First-principles data

With HSE06+D3(BJ), we obtain for a sheet of gray As (4-layer-thick film) a WF of 4.32 eV. Experiment gives As (R-3m) a work function of 4.72 eV (photoelectric). Calculations on the (110) surface of Ca5Zn4Ge (P4/mmm) (5.1 Å film) with HSEsol yield a WF of 2.78 eV. With PBEsol, we obtain for a SrNiGe2(100) slab (Cmmm) (thickness t = 10.3 Å) a WF of 3.65 eV. Calculations on a TiNiGa(10-10) slab (P-62m) (thickness t = 11.6 Å) with PBEsol yield a WF of 4.33 eV. With rev-vdW-DF2, we obtain for the (001) surface of CaPd4P2 (P42/mnm) (5.5 Å film) a WF of 4.22 eV. Calculations on the (110) surface of CuZnBi (F-43m) (4.4 Å film) with r2SCAN+SOC yield a WF of 3.41 eV. With PBEsol, we obtain for As substituting for S in a sheet of ZrS2 (1 in 24) (remark: doubtful) a WF of 6.24 eV. Calculations on a (10-10) film of Co3AuSn2 (about 11 Å thick (on the ordered crystal's own axes), with In for the outermost Sn) with PBEsol yield a WF of 4.46 eV. Calculations on a BaBi5(100) slab (Immm) (thickness t = 10.1 Å) with SCAN+rVV10 yield a WF of 3.71 eV. With r2SCAN+SOC, we obtain for a Mg5Rh6Bi(010) slab (Cmmm) (thickness t = 19.8 Å) a WF of 4.27 eV. With r2SCAN+SOC, we obtain for a Sc5TiAs6(010) slab (C2/m) (thickness t = 17.0 Å) a WF of 3.80 eV. Calculations on a Fe2Ir5Ni2(110) slab (C2/m) (thickness t = 10.6 Å) with LDA (remark: not the ground state) yield a WF of 5.29 eV. Calculations on a PdCo3SiGe3(010) slab (Cm) (thickness t = 8.9 Å) with r2SCAN yield a WF of 4.76 eV. With optPBE-vdW, we obtain for a Mo5Pt4(110) slab (I4/mmm) (thickness t = 17.7 Å) a WF of 4.75 eV. Calculations on a VPd(110) slab (P4/mmm) (thickness t = 7.5 Å) with PBEsol yield a WF of 4.45 eV. Calculations on the (100) surface of BaMg5Pt2 (Immm) (10.8 Å film) with PBEsol yield a WF of 3.38 eV.